Calculated properties

PBEsol predicts that CuNi (#59) has a magnetic moment per atom of 0.11 μB per atom.
PBEsol predicts that AgAlCu (#156) has a density of states N(E) averaged over approximately E_F ± 0.2 eV of 0.295 states/eV per atom, an average v_F of 9.327 10⁵ m/s, a VRH shear modulus G of 38.98 GPa, an isotropic Young's modulus in the Voigt–Reuss–Hill (VRH) scheme of 105.5 GPa, a C11 of 173.9 GPa and a C12 of 98.97 GPa.
PW91 gives AlBN2 (Cm) (-0.5% biaxial strain in the (001) plane) (remark: doubtful) a directionally averaged hole effective mass (harmonic mean) of 0.950 m₀.
PET-OMat-S (machine-learned potential) predicts that BaPbHfZrO6 (Pmmm) (+1.5% biaxial strain in the (001) plane) has an energy difference ΔE with respect to the unstrained lattice of 5.939 meV/atom and an avg. in-plane stress (+ = tension) of 4.202 GPa.
HSE06 gives a nanosheet of Sc2SnTe4 a calculated band-gap energy of 1.00 eV.
HSE06@PBE gives MoSe3TeW (#156) (uniaxial strain ∥ [1-100]: -2.25%, transverse dimensions constant) a calculated band-gap energy of 1.07 eV.
rSCAN predicts that Ga3B3N4Sb2 (P3m1) (remark: doubtful: it includes the strain energy of another functional's geometry) has an enthalpy of formation of 0.37 eV/atom.
PBE gives W2CrO9 (Cmmm) (on the lattice of W2MoO9) a mean nearest-neighbour distance of 1.897 Å and a mean bond length between the Cr site and its 6 nearest neighbours of 1.877 Å.